Calculated properties

crystal; space group; case; functional; remark; result
tetragonal RhNiAl2; P4/mmm, tetragonal; Ge_Al (site 1 of 2), sublattice concentration 1/12; HSE06; -; density of states within about 0.4 eV of the Fermi level 0.380 states/eV per atom
(100) tetragonal CuIn2PSe2 surface; I-4m2, tetragonal; t_film = 4.1 Å; HSE12; -; ionization energy 5.59 eV
(010) monoclinic Hf2S3 surface; C2/m, monoclinic; t_film = 21.2 Å; PBEsol; -; surface energy 0.78 J/m²
orthorhombic Cs4HBr3; Cmmm, orthorhombic; Te_Br (site 1 of 2), 16.7% Te-doped; PBEsol; -; "net spin moment of the cell 1 μB; largest spin moment on one atom 0.549 μB"
orthorhombic Ge2Sn2Se3Te; Amm2, orthorhombic; -; rVV10; -; volume 27.7 Å³ per atom
Pd2Ge3; Pnma; -; PBEsol; -; "density of states within about 0.4 eV of the Fermi level 0.243 states/eV per atom; shear modulus (Hill average) 53.32 GPa; Young's modulus (Hill average) 139.2 GPa; Poisson's ratio (Hill average) 0.305"
(110) monoclinic Ag2MnCr2S6 surface; C2/m, monoclinic; t_film = 10.1 Å; HSE06; -; ionization energy 5.72 eV
(001) orthorhombic VCr2Pt8 surface; Immm, orthorhombic; t_film = 17.3 Å; r2SCAN; -; calculated band gap 0.00 eV
trigonal TiSn3S6Se2; P-3m1, trigonal; V_S× (site 3 of 3), 36-atom host supercell; r2SCAN; -; calculated gap between filled and empty levels 0.018 eV
In5N2P2Sb; I-4m2; -; PBEsol; without LO-TO splitting; highest zone-center phonon 433 cm⁻¹
(001) tetragonal Pb2SeTe surface; P4/nmm, tetragonal; t_film = 12.6 Å; HSE06; -; "mean distance to the nearest neighbour 2.966 Å; distance between the film's outermost nuclei 9.515 Å; shortest distance between two atoms 2.852 Å"
orthorhombic perovskite magnesium metatitanate; Pnma, orthorhombic; -; rSCAN; -; electron effective mass 0.97 electron masses
orthorhombic H3GaNF3; Aem2, orthorhombic; -; r2SCAN+D3(BJ); -; calculated band gap 6.27 eV
monoclinic BiSbSe2Te; P2_1/m, monoclinic; sheet, 1-layer-thick film; HSE06+D3; -; "mean distance to the nearest neighbour 2.797 Å; height between the outermost atoms 7.265 Å; lattice constant a 4.136 Å; lattice constant b 7.216 Å"
Pd3Se2; Cmcm; S substituting for Se (8-fold site), 1 in 12; r2SCAN+SOC; -; density of states within about 0.4 eV of the Fermi level 0.592 states/eV per atom
Sn3Bi12S19Cl2; Cm; middle pair; LDA; doubtful; calculated widest gap near the Fermi level 0.510 eV
monoclinic nickel(II) tungstate; P2/c, monoclinic; Y_W, sublattice concentration 1/4; PBEsol+DMFT; not the ground state; "largest lasting moment of a d shell in the paramagnet 1.806 μB; largest instantaneous moment of a d shell 1.865 μB"
cubic Sc4Ru7Ge6; Im-3m, cubic; -; r2SCAN; -; lattice constant a 8.110 Å
AsTe2; P21; neutral As vacancy (site 1 of 2), 36-atom cell, As-rich; r2SCAN+D3(BJ); -; formation energy 1.17 eV
tetragonal Hf4CoAg; P4/mmm, tetragonal; -; MACE-MPA-0 (machine-learned potential); -; "shear modulus (Hill average) 47.57 GPa; Young's modulus (Hill average) 125.4 GPa; elastic constant C11 200.2 GPa; elastic constant C12 62.58 GPa; elastic constant C13 96.08 GPa; elastic constant C33 132.3 GPa"
(11-20) WC-type hafnium monosulfide surface; P-6m2, hexagonal; t_film = 6.7 Å; r2SCAN; -; density of states within about 0.2 eV of the Fermi level 0.559 states/eV per atom
tetragonal BaSr8Ca4; I4/m, tetragonal; -; SOGGA; -; density of states within about 0.4 eV of the Fermi level 1.391 states/eV per atom
(001) monoclinic Bi3GaO6 surface; P2_1/c, monoclinic; t_film = 12.2 Å; LDA; doubtful: it includes the strain energy of another functional's geometry; surface energy 1.12 J/m²
Hf3S4Se2; -; Y_Hf in a sheet, sublattice concentration 1/12; r2SCAN; doubtful; substitution energy 0.21 eV